First-principles data

[PBE+U] NaCuFeO2 (Pnma, #62): net magnetic moment μ = 0.80 Bohr magnetons per atom
[DFT (PBEsol)] TiWN2 (P-6m2, #187), under 4 GPa pressure (remark: doubtful: the average over energy may be far from the value at the Fermi level itself, and can even change the other way): average DOS within approximately ±0.2 eV of the Fermi level = 0.469 states/eV per atom
[r2SCAN meta-GGA] ordered Ge0.5Si0.5O2 (P2, #3), -1.5% axial strain in the [001] direction: min. optical phonon freq. at Γ (imag. as negative) = 65.61 cm⁻¹, average high-frequency dielectric constant = 2.651, static refractive index n(0) averaged over directions = 1.628
[r2SCAN meta-GGA] MoRu2Ir2Al4 (P3m1, #156), +1.5% axial strain in the [0001] direction: average DOS within approximately ±0.2 eV of the Fermi level = 0.661 states/eV per atom
[PW91] CdZnS2 (P3m1): CBM effective mass = 0.15 m0
[HSE06@PBE] ordered W0.5Mo0.5O3 (P4cc, #103), biaxially strained by -2.4% in the (001) plane, cell otherwise fixed: calculated minimum direct band gap = 2.615 eV
[PBE+D3(BJ)] WZrS4 (P-6m2): formation energy per atom = -1.12 eV/atom
[DFT (PBEsol)] ordered HfTa0.5Nb0.5C2 (Imma, #74), Imma chemical order, 62% hetero-pairs: cell volume per atom = 11.5 Å^3/atom
[rev-vdW-DF2] Zr2TiMoS8 (P2/m, #10), -1% axial strain in the [100] direction: a-axis lattice constant = 5.959 Å, length of lattice vector b = 3.471 Å, c-axis lattice parameter = 11.52 Å, volumetric mass density = 4.061 g cm⁻³, mean distance to the closest neighbouring atom = 2.460 Å, shortest Mo–neighbor distance in the first coordination shell = 2.455 Å
[DFT (PBE)] ZrSiC2 (P63mc, #186), ε_biax = +1% in the (0001) plane: calculated minimum direct band gap = 0.942 eV
[MACE-MPA-0 (machine-learned potential)] NiAuAl (I-4m2, #119): formation energy per atom = -0.07 eV/atom
[DFT (PBEsol)] Ga3NPAs (Imm2): cell volume per atom = 17.6 Å^3/atom
[DFT-LDA] ordered InSe0.5S0.5 (R3m, #160): formation energy per atom = -0.53 eV/atom
[DFT (PBEsol)] LuMn2Si2 (I4/mmm, #139): formation energy per atom = -0.66 eV/atom
[DFT (PBE)] La2Au2SnAs (P-6m2, #187), ε_biax = -3% in the (0001) plane: strain perpendicular to the (0001) plane = 4.969 %
[DFT (PBE)] CuBiSCl2 (Cmcm), -3% uniaxial strain along [010], other dimensions held: min. optical phonon freq. at Γ (imag. as negative) = -34.36 cm⁻¹